{"compound": "In2CuAuTe4", "space_group": "I-4, No. 82", "method": "PBEsol", "calculated electronic band gap [eV]": 0.00}
{"compound": "NiRhCaSi2", "space_group": "I-4m2, No. 119", "system": "+1.2% [110] uniaxial strain", "method": "r²SCAN", "⟨ε_⊥⟩ [%]": -0.340}
{"compound": "GaZnCoPt", "space_group": "F-43m, No. 216", "method": "r²SCAN", "remark": "not the ground state", "ρ_calc [g/cc]": 12.07, "average nearest-neighbour interatomic distance [Å]": 2.590, "cell length a [Å]": 5.982, "average distance from the Pt site to its 8 nearest neighbors [Å]": 2.590}
{"compound": "Ni2PdCo", "space_group": "R3m, No. 160", "method": "r²SCAN", "cell length a [Å]": 2.578, "cell length c [Å]": 24.72, "ρ_calc [g/cc]": 9.900, "average nearest-neighbour interatomic distance [Å]": 2.470, "minimum distance from Co to its nearest neighbors [Å]": 2.434, "distance from cobalt to the furthest atom in its first coordination sphere [Å]": 2.578}
{"compound": "ZnCu2Br4", "space_group": "P-42m, No. 111", "method": "GFN1-xTB (tight binding)", "mean atomic volume [A^3/atom]": 27.0}
{"compound": "anhydrite II (calcium sulphate)", "system": "-0.8% [100] uniaxial strain", "method": "rVV10", "calculated electronic band gap [eV]": 5.99}
{"compound": "Mg3Ba3AsP2H3", "space_group": "R3, No. 146", "method": "LAK", "formation energy from the elements [eV/atom]": -0.93}
{"compound": "Zn4Cd3Te7", "space_group": "R3m, No. 160", "method": "HSE06", "electron effective mass [mₑ]": 0.11}